DFT results

## film of cubic Co2MnGa(100) on tetragonal FePt(001)
r²SCAN+rVV10 results
work of separation: 6.45 J/m²
shortest distance across: 2.38 Å
contact potential: -0.16 eV

## Nb(110) on ZrO2-ended BaZrO3(001) (cubic perovskite structure)
r²SCAN+rVV10 results
remark: this method failed a lab check: a work of adhesion's change between two substrates
work of separation: 1.70 J/m²
work of adhesion (at most twice the metal's surface energy): 1.70 J/m²
contact angle: 108 degrees

## film of hexagonal Ho(10-10) on monoclinic Al2O3(100)
r²SCAN+rVV10 results
remark: this method failed a lab check: work of separation
work of separation: 1.01 J/m²

## film of tetragonal ZrSiSe(001) on cubic PtAl(100)
r²SCAN+rVV10 results
work of separation: 0.77 J/m²
shortest distance across: 2.54 Å
contact potential: 0.36 eV